Q: What does r²SCAN give for self-trapped holes (a peroxide at charge +2) in amorphous InGaZnO4 (cooled at 3 K/ps) (on atoms within a few Å of an O site at the top of the valence band, originally bonded to Ga at 1.86 Å, Zn at 2.01 Å, Ga at 2.08 Å, Zn at 2.16 Å) (remark: a learned potential made the glass; not checked against measurements, and a related check on crystals missed; a single hole may be bound too weakly; one site in one model; includes a lasting rearrangement of the glass; the holes would rather be in the valence band)?
A: The transition level ε(+/2+) measured down from the CBM is 1.50 eV, the transition level ε(0/+) measured down from the CBM is 1.52 eV, the transition level ε(+/2+) measured from the VBM is -0.06 eV and the transition level ε(0/+) measured from the VBM is -0.08 eV.

Q: What does HISS give for interstitial molecular O2 in amorphous In-Ga-Zn-O with In:Ga:Zn of 4:1:1 (site by a void, relaxed structure for q = 0: triplet O2, r(O–In) = 2.59 Å at one end, no O–metal bond at the other) (remark: a learned potential made the glass; not checked against measurements, and a related check on crystals missed; one site in one model)?
A: The transition level ε(2−/0) measured down from the CBM is 0.92 eV, the transition level ε(−/0) measured down from the CBM is 1.26 eV and the transition level ε(2−/−) measured down from the CBM is 0.57 eV.